Computed values

r2SCAN+rVV10 predicts that HF adsorbate on an InP(100)-(2×2) slab ending in P dimers that each hold one H atom (non-dissociative adsorption, θ = 0.72 nm⁻²) has a shortest nonbonded distance from adsorbate H to surface P of 2.27 Å and a largest change in F-H bond length on adsorption of 0.020 Å.